Calculations on the initial uptake of Mo(CO)6 after the inhibitor butanal (100 Pa; a full layer wherever it stays) on W(110) (bare) against a-Si3N4 terminated by NH2 at 4.3 per nm² and NH at 4.3 per nm² (under 10 Pa of precursor) with transition-state theory on optB88-vdW//r²SCAN+rVV10 (no better than guessing on published processes) (remark: r2SCAN+rVV10 missed its lab check on sticking probabilities; first steps on ideal surfaces, not a film's selectivity; one patch of a glass that a learned potential made; the slab has a lower form; this approach missed its lab check on selectivity; uptake on W(110) is rough) yield a log10 of the uptake rate on W(110) over that on Si3N4 (150 °C) of -6.5 and a log10 of the uptake rate on W(110) over that on Si3N4 (250 °C) of -5.9.